DFT results

Calculations on Au3Hg2In3Te8 [P-4, #81] with DFT-r2SCAN yield a formation energy of -0.27 eV/atom.
Calculations on CaB2SiO6 [R-3, #148] ((11-20) biaxial strain, ε = -1%) with DFT-PBEsol yield a theoretical band gap of 5.87 eV.